First-principles data

o-HfO2 in #29, substitutional C on the O site (C(O)), O site, CN = 4 (Hf), d_avg = 2.18 Å, M = 0 μB (q = +6), 1 μB (q = +5), metastable at q = +5 | DD-r2SCAN (remark: it has rearranged away from the named sites; one charge is never the lowest (negative U); an unsure charge correction; a lower structure may be missing; such values missed their lab check) | relaxation energy (charge +6, from the geometry of charge +5): 1.29 eV | Huang Rhys factor (charge +6, from the geometry of charge +5): 36 | effective phonon energy (charge +6, along the +6/+5 configuration coordinate): 30 meV | relaxation energy (charge +5, from the geometry of charge +6): 1.14 eV | Huang Rhys factor (charge +5, from the geometry of charge +6): 33 | effective phonon energy (charge +5, along the +6/+5 configuration coordinate): 29 meV
the product complex of the gas-phase ligand exchange InHF2 + SiH4 → InH2F + SiH3F, singlet | PW6B95-D3(BJ)//ωB97X-D3(BJ) (remark: not checked against measurements) | enthalpy at 298 K relative to the separated reactants: -110.4 kJ/mol
the reaction MoH2(EtCp)2* + O* → MoH2(cyclo[C(CH2CH2)CHCHCHCH])(EtCp)* + OH* on Mo(110) precovered with 9.1 O per nm², 1.75 nm² cell | rev-vdW-DF2 (remark: this method missed its lab check on clean surfaces' barriers; the clean surface's cell may differ in width) | energy of the transition state less that on the clean surface, both relative to the gas: 1.92 eV
amorphous SiO2 surface with 4.1 OH groups per square nanometer, reaction (O)2Si(OEt)2* + H2O → (O)2Si(OH)(OEt)* + EtOH (co-reactant's ligand exchange; following O-H* + Si(OEt)4 → O-Si(OEt)3* + EtOH and then O-H* + O-Si(OEt)3* → (O)2Si(OEt)2* + EtOH; the grafted Si is bonded to two O of the surface), lateral cell size 1.45 nm² | rev-vdW-DF2//r2SCAN+rVV10 (remark: not checked against measurements; one patch of a glass that a learned potential made) | adsorption energy before reaction (negative if bound): -0.47 eV | reaction energy (from the separated reactants to the separated products): 0.26 eV | reaction energy (from the separated reactants to the separated products, at the best site found): 0.03 eV | reaction energy (from the separated reactants to the adsorbed products, before desorption): -0.44 eV | desorption energy of the gaseous product: 0.70 eV
HCOOH_ads on iridium (100) | rev-vdW-DF2 (remark: this method missed its lab check) | adsorption energy (negative if bound): -0.85 eV | formation energy (against H2O(g), CH4(g) and H2(g)): 1.12 eV
rhombohedral LaAlO3 in R-3c, Ca on Al's site, in the growth that favours it most, with chemical potentials relative to the elements of -5.31 eV for Ca and -7.22 eV for Al | r2SCAN with HSE06 band edges (remark: not checked against measurements) | formation energy with Fermi level at valence band top (charge +1): 4.42 eV | formation energy with Fermi level at valence band top (charge -1): 4.58 eV | formation energy with Fermi level in mid gap: 1.93 eV
Ta adatom on free-standing 1H-MoSe2 monolayer with a MoSe_3 vacancy cut from the upper face, one Mo removed with three of its Se neighbours | HSE06+rVV10 on r2SCAN+rVV10 geometries (remark: not checked against measurements; a trap on the path costs more to leave; leaving the opening costs more) | barrier to pass through the sheet from where it lands (from above): 1.03 eV | barrier to pass through the sheet from where it lands (from below): 1.16 eV
clean (0001)-oriented α-Al2O3 surface, N atom (bonded to 2 C and Ta) of intact adsorbed Ta(NtBu)(NEt2)3, surface coverage 0.73 nm⁻² | r2SCAN on r2SCAN+rVV10 geometries (remark: partly dissociated, with a bond stretched by over 18%) | Bader charge of N (ground state): -1.19 e | Bader charge of N (with the core hole, counting its charge): -1.15 e | adsorbate's gain of Bader electrons with the core hole (which overstates the charge transfer): 0.15
one Si atom on free-standing pristine monolayer 1H-WS2 | r2SCAN+rVV10 (remark: barely checked against measurements; a lower state that displaces an atom of the sheet isn't counted) | binding energy (at its deepest site, against the free atom, positive if bound): 1.33 eV
amorphous In-Ga-Zn-O (In:Ga:Zn = 3:1:1), O atom (bonded to 1 In, 1 Ga and 1 Zn; 3.53 Å from the defect) at interstitial H (charge +1; as a hydroxyl; nearest metals Ga at 2.4 Å, In at 2.6 Å, Ga at 2.6 Å, In at 2.9 Å and In at 2.9 Å) | r2SCAN (remark: not checked against measurements; a learned potential made the glass; without the cell's charged background, about 0.2 eV higher per unit of positive charge; with the core hole its sign may differ) | initial-state O 1s binding-energy shift (relative to its element's mean in the defect-free film): -0.69 eV | initial-state O 1s binding-energy shift (relative to the same atom without the defect): 0.28 eV
cubic AlIn3As4 in #215, substitutional Mn on the In site (Mn(In)), ordered phase of the alloy, optimal growth conditions for incorporation, chemical potentials of -1.04 eV (Mn) and -0.72 eV (In) relative to their elemental references | r2SCAN+rVV10 with HSE06 band edges (remark: not checked against measurements) | formation energy with Fermi level at valence band top (charge +1): 1.26 eV | formation energy with Fermi level at valence band top (charge -1): 1.42 eV | formation energy with Fermi level in mid gap: 0.90 eV
HfC in Fm-3m, Fe migration by the interstitial mechanism | RPBE on r2SCAN geometries (remark: not checked against measurements) | migration barrier (in all three dimensions): 1.09 eV | solution energy at the highest saddle (against bulk Fe): 7.04 eV
reaction Ta(cyclo[CCHCHCHCH])(CO)4* → Ta(CO)4* + cyclo[CCHCHCHCH]* on N-terminated ε-TaN(10-11) | rev-vdW-DF2 | Ta-C distance in the transition state (breaking bond): 2.38 Å | magnitude of the transition state's imaginary frequency (rigid slab): 80 cm-1 | net Bader charge on the adsorbate in the transition state: -2.04 e | zero-point correction to the forward barrier: -0.02 eV
amorphous In-Ga-Zn oxide (In:Ga:Zn = 2:1:1), O atom (neighbours In at 2.08 Å (which has 5 O), In at 2.10 Å (4 O), In at 2.27 Å (4 O), In at 2.30 Å (5 O); 2.69 Å from the defect) at an O vacancy (charge 0; the missing O was bonded to 3 In and 1 Zn; nearest metals Zn at 1.5 Å, In at 2.1 Å, In at 2.1 Å, In at 2.6 Å and In at 3.5 Å), 1 eV broadening, energy scale calibrated to ZnO's measured peak | r2SCAN with half a core hole (remark: such values missed their lab check; a learned potential made the glass; it may ionize in a larger cell) | onset of the O K-edge absorption (where the cross-section reaches 0.25 Mb): 531.15 eV | centroid of the O K-edge absorption (over 528 to 548 eV): 538.31 eV | peak energy of the O K-edge absorption (1st of 3 peaks): 532.5 eV | peak energy of the O K-edge absorption (2nd of 3 peaks): 537.6 eV | peak energy of the O K-edge absorption (3rd of 3 peaks): 545.4 eV
elementary step SiICH2CHCH2* → CH2CHCH2* + SiI* on CoSi2(110) with mixed Co/Si termination | harmonic transition-state theory on optB88-vdW//rev-vdW-DF2 (remark: the same calculation in rev-vdW-DF2 missed its lab check on barriers) | log10 of the backward rate constant in s⁻¹ (300 °C, per site at unit coverages): 5.1
Ga2O3 with an amorphous structure, Ga atom (bonded to 4 O; 3.71 Å from the defect) at an O vacancy with one H 3.0 Å away (charge -1; as H on metal; the missing O was bonded to 3 Ga; the metals nearest to the vacant site are Ga at 1.5 Å, Ga at 1.8 Å, Ga at 2.3 Å, Ga at 3.2 Å and Ga at 3.5 Å) | HSE06 on r2SCAN geometries (remark: such values missed their lab check; a learned potential made the glass; metals trap two of the electrons) | quadrupole coupling C_Q of ⁷¹Ga: -11.9 MHz
bare zinc-blende ZnS(110), surface Zn atom (bonded to 3 S, and to O of the adsorbate; 0.3 Å below the adsorbate-free surface's top heavy atom) beside intact adsorbed EtOH, coverage 0.82 per nm² | r2SCAN+rVV10 | shortest bond length Zn-S: 2.29 Å | longest bond length Zn-S: 2.33 Å | bond length Zn-O (to the adsorbate): 2.08 Å
amorphous SiO2 with a monoclinic HfO2(001) overlayer, O vacancy (charge +2; 2.5 Å into the monoclinic HfO2 from the interface; nearest its centre are O at 1.8 Å, O at 2.2 Å and Hf at 2.3 Å) in a stack | PBEsol on HSE06 geometries (remark: atoms' shifts narrowly missed their lab check; one small model of the interface) | initial-state O 1s binding-energy shift caused by the defect (mean over 2 atoms 3.7 Å from the defect's centre): 0.51 eV | initial-state O 1s binding-energy shift caused by the defect (one atom 3.8 Å from the defect's centre): 0.56 eV | initial-state Hf 4f binding-energy shift caused by the defect (one atom 3.8 Å from the defect's centre): 0.44 eV
monoclinic ZrO2 in #14, substitutional Pd on the Zr site (Pd(Zr)), charge +2, spin 1, about C1 symmetry, nucleus: O with 1 Pd at 2.10 Å and 3 Zr at 2.20 to 2.53 Å, 3.13 Å from the atom with the most spin | HSE06 (remark: a lower, rearranged state exists) | net p spin on the atom (in its PAW sphere): 0.049 electrons
bixbyite In2O3 in #206, substitutional Au on the In site (Au(In)), In site in a shell of 6 O, mean radius 2.18 Å, charge states +2 and +1 with net moments of 0 μB and 1 μB respectively | r2SCAN (remark: one charge is never the lowest (negative U); such values missed their lab check) | relaxation energy (charge +2, from the geometry of charge +1): 1.06 eV | Huang Rhys factor (charge +2, from the geometry of charge +1): 21 | effective phonon energy (charge +2, along the +2/+1 configuration coordinate): 46 meV | effective phonon energy (charge +1, along the +2/+1 configuration coordinate): 35 meV
amorphous-phase GeO2, reaction Ge-O + NH3 → Ge-NH2 + H-O of one molecule with one Ge-O bond, for one 1.77 Å Ge–O bond chosen for its low-energy transition state, attacked Ge coordinated by 4 O, leaving O by 2 Ge, Ge–O–Ge angle 114° | r2SCAN+rVV10 (remark: barely checked against measurements; a learned potential made the glass; probably about 0.2 eV too low, to judge by coupled cluster on molecules) | transition-state energy (relative to the free gas and the empty glass): -0.15 eV | activation barrier (from the molecule's lowest state beside the bond): 0.61 eV
Ge_2Si≡Ge• near SiO2 on relaxed Si0.25Ge0.75(001), 0.5 Å into the Si0.25Ge0.75 from interface 2, total charge 0, reaction: Ge• + H2O → Ge-OH + H | r2SCAN (remark: one path at one site in one model; the released atom ends up bonded, not free; an end point may not be fully relaxed; more than one step, with one saddle converged; the path dips below its end; not checked against measurements) | reverse barrier: 0.27 eV
OH- and H-passivated Si(100)-2×1 (one of each per dimer, OH lining one side of the row and H the other), C atom (in a molecule with no bond to the surface; bonded to 3 H and C) of intact adsorbed EtCOOH, surface coverage 0.85 nm⁻² | HSE06 ΔSCF on r2SCAN+rVV10 geometries (remark: not checked against measurements; the surface is metastable, as it has a lower form; at best metastable, as a reacted form is lower) | core-level C 1s binding-energy shift (relative to C bonded to 3 H and C in gaseous EtCOOH): -1.00 eV
aqueous reaction NH2OH + H16Si10 (SMILES [SiH2]1[SiH]2[SiH2][SiH]3[SiH2][SiH]1[SiH2][SiH]([SiH2]2)[SiH2]3) → H17NOSi10 (SMILES NO[SiH]1[SiH]2[SiH2][SiH]3[SiH2][SiH]([SiH2]2)[SiH2][SiH]1[SiH2]3) + H2, 1 molar in pure water, molecules treated as undissociated, explicit solvent omitted | LC-ωPBE-D3(BJ)/SMD//B3LYP-D4 (remark: checked against only a few measurements) | Gibbs energy of reaction at 25 °C: -34.2 kJ/mol